Calculated properties

According to RPBE//rev-vdW-DF2, the reaction Ru(chd)(CO)2* → Ru(CO)2* + chd* on Al/Ru-terminated RuAl(110) (chd: 1,3-cyclohexadiene) (remark: DFT didn't follow the whole path) has a barrier height from the adsorbed reactant to the transition state of 1.22 eV.